DFT results

a-Si3N4 with an areal density of 4.3 per nm² for NH2 and 4.3 per nm² for NH, bis(ethylcyclopentadienyl)ruthenium adsorbed on a full inhibitor layer of acetylacetone (enol) (bound by Hacac + NH2* → C5H7O2* + NH3; 3.4 per nm²), less one molecule per cell,, lateral cell area: 1.16 nm² / rev-vdW-DF2//r2SCAN+rVV10 (remark: not checked against measurements; one patch of a glass that a learned potential made; the slab has a lower form) / molecular adsorption energy (negative if bound) -0.76 eV
substitutional Mg on the Ti site in amorphous Ti42Si8N50, average over sites / r2SCAN (remark: not checked against measurements; a learned potential made the glass; some hops don't start from their lowest state; other atoms move most in some hops; some hops differ from the host atom's; only 2 sites gave a value; sites were chosen for an easy hop of the host's atom) / activation energy of the vacancy hop relative to Ti's own (barrier difference less binding) -0.60 eV
Al0.75Sc0.25N:La (4.17 cat%), layered hexagonal structure with the layers fixed flat, fully relaxed Al34Sc12La2N48 supercell, one special quasi-random structure / HSE06 on r2SCAN+rVV10 geometries (remark: not checked against measurements) / highest filled level relative to the wurtzite phase's (aligned at the anions) 0.92 eV / lowest empty level relative to the wurtzite phase's (aligned at the anions) -0.29 eV
anatase (O2Ti), aluminum atom occupying a titanium lattice site (Al_Ti), charge +1, spin 1, about Cs symmetry, nucleus: O with 3 Ti at 1.91 to 2.02 Å, 2.71 Å from the atom with the most spin, mean of 2 alike / HSE06 (remark: a lower, rearranged state exists) / principal ¹⁷O hyperfine value (smallest in size) -1.24 MHz / principal ¹⁷O hyperfine value (middle in size) -2.27 MHz / principal ¹⁷O hyperfine value (largest in size) -13.9 MHz / core-polarization part of the isotropic ¹⁷O hyperfine coupling 3.82 MHz